DFT results

At the rev-vdW-DF2 level, Mo2 S8 Ti1 (P-3m1) (at the lattice parameters of ZrMo2S8) (remark: doubtful: the gap is so narrow that the bands may be inverted) shows an electron effective mass of 3.38 m_0. According to PBEsol, Ga3Al5PAs7 (Pm) has a volume per atom of 22.5 Å³/atom. At the PBEsol level, Se4 V5 (I4/m) (ε_biax = +2.25% in the (001) plane) shows a calculated VBM–CBM gap of 0.00 eV. According to r2SCAN, Ag1 O1 Sc1 Se1 (P4/nmm) has a lowest Γ-point phonon frequency excluding acoustic modes (imaginary reported as negative) of 13.68 cm⁻¹. According to PBEsol, Pb2Cd2SSe3 (Cm) (at 1.5 GPa) (remark: doubtful) has an electron effective mass of 0.20 m_0. According to PET-OMat-S (machine-learned potential), PtAg (R-3m) (+1% biaxial strain in the (0001) plane) has an energy relative to the unstrained structure of 2.660 meV atom⁻¹ and an avg. in-plane stress (+ = tension) of 2.527 GPa. According to sX-LDA, As4 O7 S1 (P-1) (pressure: 6 GPa) has a calculated smallest direct gap of 3.195 eV. At the PET-MAD-S 1.6 (machine-learned potential) level, As1 Na3 S4 (Pmn21) shows a formation enthalpy of -0.90 eV atom⁻¹. At the PBEsol level, WCu2Al8 (C2/m) shows a calculated VBM–CBM gap of 0.00 eV. At the HSE06 level, N6 S2 Te1 Zr6 (P-31m) shows a formation enthalpy of -1.73 eV atom⁻¹. According to rev-vdW-DF2, Pt1 Se4 Sn1 (C2/m) has a volume per atom of 23.8 Å³/atom. According to PET-OMat-S (machine-learned potential), Fe1 Ge3 Ir4 Mg2 (P-4m2) (remark: without LO-TO splitting) has a highest phonon wavenumber at q = 0 (without LO–TO splitting) of 294 cm⁻¹. At the r2SCAN level, Ni5Au3In4 (P3m1) shows a volumetric mass density of 11.86 g/cm^3, an average nearest-neighbor distance ⟨d_NN⟩ of 2.624 Å, a length of lattice vector a of 4.387 Å, a lattice constant c of 11.29 Å and an Au-site bond length averaged over the 14 nearest neighbours of 2.968 Å. According to PBE0-1/3, Br3 Cs1 Pb1 (R-3c) (remark: doubtful: it includes the strain energy of another functional's geometry) has a total energy with respect to the Pnma structure of 3.19 meV atom⁻¹. At the HSE06 level, Ba3 P1 Sb1 (Pmmn) shows a strong optical absorption onset E_onset at 10 μm⁻¹ of 2.075 eV, a reflectivity at 589 nm of 33.59 %, a refractive index n (λ = 589 nm) of 3.678, an extinction coefficient k at 589 nm of 0.518, a refractive index n (λ = 193 nm) of 1.348 and an extinction coefficient k at 193 nm of 1.713. At the PBEsol level, Br5 Rb2 S1 Ta1 (I4mm) (at the lattice parameters of Cs2TaSBr5) (remark: doubtful) shows a directional harmonic mean hole mass ⟨1/m_h*⟩⁻¹ of 1.362 m_0.